Simulation summary

At the r²SCAN+rVV10 with HSE06 band edges level, aluminum substituting for zinc (AlZn) in ZnIn2TeSe3 [P1] (growth conditions most conducive to defect formation) shows a formation energy (EF = Eg/2) of 0.12 eV. According to r2SCAN meta-GGA, the (101) face of CeRh2Ge2 [I4/mmm] (outermost layer Ge, subsurface Rh) has a surface relaxation Δz of the outer Ge atoms (relative to the slab center, outward positive) of 0.06 angstrom. According to r2SCAN meta-GGA, the (01-12) surface of ZnNi4O8 [R-3m] (ending in 2 O over ZnNi2 and, on the other side, ending in O over Ni2O2) has a γ_avg of 1.05 J/m2 and a half the trace of the mean surface stress tensor (tensile positive) of 2.1 N/m. According to r²SCAN with HSE06 band edges, Hg vacancy in HgCdO2 [R-3m] (remark: further charges may be stable) has a charge-state transition level (+2/+1) referenced to the VBM of 0.47 eV, a charge-state transition level (+2/+1) under the CBM of 1.45 eV, a charge-state transition level (+1/-2) referenced to the VBM of 1.76 eV and a charge-state transition level (+1/-2) under the CBM of 0.16 eV.